At the DFT-PBE level, monoclinic ScInSi2O7 (C2/c, No. 15) shows a computed electronic band gap of 3.23 eV.

At the DFT-PBEsol level, rhombohedral bismuth ruthenium iron oxide Bi2RuFeO6 (R3, No. 146) (-2.4% biaxial strain in the (0001) plane) shows a unit cell dimension a of 5.483 angstrom, a c-axis length of 13.92 angstrom, a mass density of 9.219 g/cm3, an average distance from each atom to its closest neighbor of 2.052 angstrom, a minimum first-shell distance around Bi of 2.326 angstrom and a d_max from Bi to its first coordination shell of 2.400 angstrom.

At the PET-OMAD-S (machine-learned potential) level, trigonal Ti2HfCN2 (P3m1, No. 156) shows a cell volume per atom of 10.3 A^3/atom.

According to DFT-PBEsol, tetragonal TiGe2TaO6 (P4/mmm, No. 123) has a unit cell dimension a of 3.945 angstrom, a c-axis length of 7.805 angstrom, a mass density of 6.427 g/cm3 and an average distance from each atom to its closest neighbor of 2.054 angstrom.

At the HSE06@PBE level, an isolated sheet of germanium(II) oxide shows an electron affinity of 2.32 eV.

At the PET-OMat-S+D3(BJ) (machine-learned potential) level, monoclinic ordered Hf0.5Zr0.5SSe (Pm, No. 6) (+0.8% uniaxial strain along [010]) shows a cell volume per atom of 23.1 A^3/atom.

According to DFT-PBE, cubic rubidium potassium vanadium fluoride Rb2KVF6 (Fm-3m, No. 225) (-2.4% uniaxial strain along [111]) has a magnetic moment per atom of 0.20 μB per atom.

At the DFT-PBE level, orthorhombic potassium lanthanum titanium oxide KLaTi2O6 (Pmm2, No. 25) (on the lattice of KLaZr2O6) shows an average distance from each atom to its closest neighbor of 2.084 angstrom and a ⟨d_NN⟩ (Ti site, 6-fold coordination) of 2.110 angstrom.